Calculated properties

| compound | space group | functional | computed band gap [eV] | experimental value |
|---|---|---|---|---|
| AcAl2H | P3m1, #156 | HSE | 0.3 | - |
| Li2PdPt | P-6m2, #187 | GGA-PBE | 0.0 | - |
| tetragonal GeS2 | I-42d, #122 | DD-r2SCANH with spin-orbit coupling | 4.0 | GeS2 (phase not stated): band gap 3.4 eV |
| La2IrI2 | P-3m1 | r2SCAN+rVV10 | 0.0 | - |